Calculations on InSe (space group C2/m, No. 12) ((100) plane strained biaxially by -0.75%) with r²SCAN+rVV10 (remark: doubtful: it relaxed to a cell whose proportions differ from the given one's by over 8%) yield a volume of 26.3 Å³/atom.
Calculations on HfP2 (space group P6/mmm) with PET-OMAD-S (machine-learned potential) (remark: without LO-TO splitting) yield a highest zone-center phonon of 266 cm-1.
Calculations on Al₃BP₃As (space group Pmm2, No. 25) with PBEsol (remark: doubtful) yield a mean electronic relative permittivity of 9.809 and a long-wavelength refractive index (mean over directions) of 3.132.
With HSE06, we obtain for YCuSe2 (space group C2/m) a calculated band gap of 1.99 eV.
Calculations on In₂GaAlP₄ (space group P3m1, No. 156) with r²SCAN+D4 (remark: doubtful: it includes the strain energy of another functional's geometry) yield a formation energy of -0.45 eV/atom.
Calculations on NiAl₄Si (space group P4/mmm, No. 123) with r2SCAN yield a density of states within about 0.2 eV of the Fermi level of 0.294 states/eV per atom.
Calculations on La₃MgN (space group P4/mmm, No. 123) with PBEsol yield a resistivity at 300 K of 39.3 μΩ cm.
With r²SCAN+rVV10+SOC, we obtain for 2H-VS2 (space group P63/mmc) a magnetic moment of 0.32 μB/atom.
With vdW-DF-cx, we obtain for Pb₃Sn₂SeTe₄ (space group I4mm, No. 107) a calculated smallest direct gap of 0.374 eV.
With r2SCAN, we obtain for Ag₂AuIn (space group R3m, No. 160) (in the unit cell of Ag₂ZnIn) (remark: doubtful) a mean Fermi velocity of 10.59 10⁵ m/s.
With PBEsol, we obtain for Y2InAlN4 (space group P3m1) (remark: doubtful) a hole mass (harmonic mean over directions) of 0.436 m_e.
With SevenNet-0 (machine-learned potential), we obtain for Nb₂In (space group I4/mmm, No. 139) a volume of 19.8 Å³/atom.
With PBEsol, we obtain for MgSe₂ (space group Pnnm, No. 58) a lowest optical phonon at the zone centre (negative if imaginary) of 42.08 cm⁻¹, a mean lattice thermal conductivity at 300 K of 4.855 W/(m K) and a mean lattice thermal conductivity at 300 K with a single isotope of each element of 5.009 W/(m K).
Calculations on La2Zn2AsSbO2 (space group P4mm) (+2.4% biaxial strain in the (001) plane) with r2SCAN (remark: without LO-TO splitting) yield a highest zone-center phonon of 390 cm-1.
With HSE06, we obtain for Mo₃Zn (space group Pm-3n, No. 223) (remark: doubtful: the average over energy may be far from the value at the Fermi level itself, and can even change the other way) a density of states within about 0.2 eV of the Fermi level of 0.495 states/eV per atom.
With HSE06, we obtain for Hf₄AuSiC₂ (space group P-6m2, No. 187) (in the unit cell of Ta₄AuSiC₂) a density of states within about 0.2 eV of the Fermi level of 0.337 states/eV per atom.
With r2SCAN, we obtain for BaSi₂ (space group P6/mmm, No. 191) (+1% [11-20] uniaxial strain, lateral dimensions fixed) a lowest optical phonon at the zone centre (negative if imaginary) of -83.30 cm⁻¹.
With r2SCAN, we obtain for SnGe₅ (space group Imm2, No. 44) ((010) plane strained biaxially by +4.5%) a density of states within about 0.2 eV of the Fermi level of 0.050 states/eV per atom, an energy relative to the unstrained cell of 42.16 meV/atom and a mean in-plane stress, positive in tension of 5.522 GPa.
With r²SCAN-L, we obtain for Sn₂GeSi (space group Pmm2, No. 25) ((001) plane strained biaxially by -0.75%) a density of states within about 0.2 eV of the Fermi level of 0.043 states/eV per atom.
With AM05, we obtain for CdMg₃O₄ (space group P-4m2, No. 115) (remark: without LO-TO splitting) a highest zone-center phonon of 614 cm-1.
Calculations on In₄BP₃Sb₂ (space group Cm, No. 8) with optB88-vdW yield a calculated band gap of 0.00 eV.
Calculations on CsRbKP (space group F-43m, No. 216) with PBEsol (remark: without LO-TO splitting) yield a highest zone-center phonon of 116 cm-1.
With LDA, we obtain for IrPt2Cu (space group Pmmm) a density of states within about 0.2 eV of the Fermi level of 1.101 states/eV per atom and a mean Fermi velocity of 2.831 10⁵ m/s.
Calculations on AuInSb (space group P3m1, No. 156) with r2SCAN yield a resistivity times mean free path, ρλ (in the basal plane) of 8.968 10⁻¹⁶ Ω m² and a resistivity times mean free path, ρλ (along c) of 8.875 10⁻¹⁶ Ω m².